Calculated properties

crystal  space group  system  theory  remark  energy of substitution [eV]
tetragonal Ti2MoCo  P4/mmm  Ni-for-Co substitution, 1 in 8  DFT-r2SCAN  -  -0.2
LuHCl  -  O-for-H substitution in a sheet, 1 in 8  DFT-HSE06  doubtful: it includes the strain energy of another functional's geometry  -5.1
tetragonal La2AgBi  P4/mmm  Cd-for-Ag substitution, 1 in 8  DFT-HSE06  doubtful: it includes the strain energy of another functional's geometry  -0.2
Pt3NiSe8  R-3m  Co substituting for Pt, 1 in 12  DFT-HSE06  doubtful: it includes the strain energy of another functional's geometry  0.6
hexagonal RbBrCl2  P63/mmc  Te-for-Br substitution, 1 in 8  DFT-PBEsol  -  1.1
K2NiF4-type Ca2SiO4  I4/mmm  Pt substituting for Ca, 1 in 10  DFT-r2SCAN  -  8.8
trigonal NbGe2  P3212  vanadium-for-Nb substitution, 1 in 9  DFT-PBEsol  -  0.7
InNbO4  C2/m  Lu substituting for In, 1 in 6  DFT-r2SCAN  -  -5.2
monoclinic Cd3Hg4ZnS8  Pm  Ag-for-Cd substitution (site 3 of 3), 1 in 6  DFT-PBEsol  -  1.8
tetragonal Zr5Co2Ga  I4/mcm  Al-for-Ga substitution, 1 in 4  DFT (LDA)  doubtful: it includes the strain energy of another functional's geometry  0.6
orthorhombic La2CuZn4Ga3  C222  Li-for-Zn substitution (site 3 of 3), 1 in 12  DFT-PBEsol  -  0.6
monoclinic In3PAs2  P21  Sn-for-In substitution (site 2 of 3), 1 in 12  DFT-PBEsol  doubtful  0.8